Simulation summary

(1 0 0) ZnTl$_2$F$_4$ surface in I4/mmm, No. 139, 8.2 Å thick
functional: HSE06
calculated lowest direct bandgap: 5.194 eV

Au$_3$BaSi in I4mm, No. 107
functional: PET-OMat-S (machine-learned potential)
formation enthalpy: -0.55 eV atom⁻¹